First-principles data

Q: What does PET-OMat-S (machine-learned potential) give for Sn3STe2 (Cm)?
A: The softest optical mode frequency at q = 0 (negative if unstable) is 43.21 cm^-1.

Task: estimate the PET-OMAD-S (machine-learned potential) result for Nb8In (I4/mmm).
Answer: softest optical mode frequency at q = 0 (negative if unstable) 70.07 cm^-1

Q: What does MACE-MPA-0 (machine-learned potential) give for Mg3CoO4 (Cmmm)?
A: The softest optical mode frequency at q = 0 (negative if unstable) is 150.8 cm^-1.

Task: estimate the PET-OMAD-S (machine-learned potential) result for Hf3AlN2 (Immm).
Answer: softest optical mode frequency at q = 0 (negative if unstable) -53.20 cm^-1

Q: What does MACE-MPA-0 (machine-learned potential) give for YPt2B2 (Fddd) (remark: doubtful: it relaxed to a cell whose proportions differ from the given one's by over 8%)?
A: The softest optical mode frequency at q = 0 (negative if unstable) is 51.68 cm^-1.

Task: estimate the PBEsol result for Cr2CuN (Pmmn).
Answer: softest optical mode frequency at q = 0 (negative if unstable) 89.33 cm^-1

Task: estimate the PBEsol+D3(BJ) result for LiHg2TlS4 (I-42m).
Answer: softest optical mode frequency at q = 0 (negative if unstable) 31.80 cm^-1

Q: What does SevenNet-l3i5 (machine-learned potential) give for Cd2GeSiP4 (I-4)?
A: The softest optical mode frequency at q = 0 (negative if unstable) is 62.71 cm^-1.